Simulation summary

Task: estimate the r²SCAN result for RbSbSeTe [R3m].
Answer: electron effective mass 0.17 m_e

Task: estimate the r²SCAN result for ZnIn4P4Se [R3m, rhombohedral] (keeping the ZnIn4P4S lattice).
Answer: electron effective mass 0.09 m_e

Task: estimate the GGA-PBEsol result for Ca5Se4Te [I4/m] (remark: doubtful).
Answer: electron effective mass 0.37 m_e

Q: What does GGA-PBEsol give for Al2Ga3N3As2 [C2] (-1.5% biaxial strain in the (001) plane)?
A: The electron effective mass is 0.31 m_e.

Task: estimate the HSE06+D3(BJ) result for C7H8Te [P2_1, monoclinic] (remark: doubtful).
Answer: electron effective mass 2.29 m_e

Q: What does HISS give for C12H8AgN5O3 [C2, monoclinic] (at 4 gigapascals)?
A: The electron effective mass is 1.56 m_e.

Q: What does N12 give for Na2AlH5 [P4/mmm, tetragonal]?
A: The electron effective mass is 0.46 m_e.

Q: What does GGA-PBEsol give for Cs2InBr5 [P4/mmm] (on the lattice of Cs2InCl5)?
A: The electron effective mass is 0.38 m_e.